Simulation summary

| crystal | symmetry | theory | result |
|---|---|---|---|
| Mo3Ti | P4/mmm | r2SCAN+D3(BJ)-ATM | resistivity times mean free path, ρλ (in the basal plane) 6.489 10⁻¹⁶ Ω m²; resistivity times mean free path, ρλ (along c) 6.149 10⁻¹⁶ Ω m²; energy relative to the Immm structure 41.43 meV/atom |
| AuHf | P4/mmm | r²SCAN | resistivity times mean free path, ρλ (in the basal plane) 5.948 10⁻¹⁶ Ω m²; resistivity times mean free path, ρλ (along c) 8.900 10⁻¹⁶ Ω m² |